DFT results

crystal & space group & system & functional & remark & result & measured \\
\hline
Au & - & - & r2SCAN meta-GGA & - & phonon-limited resistivity at 300 K 2.9 μΩ cm & resistivity = 2.3 μΩ cm (298 K) \\
monoclinic Cd₂Pb₄S₃Se₃ & C2/m, no. 12 & - & MACE-MPA-0 (machine-learned potential) & - & volume 26.5 Å³/atom & - \\
Na2LiTaO4 & Cm & - & BLYP & doubtful & mean electron mass 1.15 m_e & - \\
orthorhombic AgNCO & Cmcm, no. 63 & -0.8% biaxial strain parallel to (010) & MACE-MPA-0+D3(BJ) (machine-learned potential) & without LO-TO splitting & top optical phonon 2040 cm-1 & - \\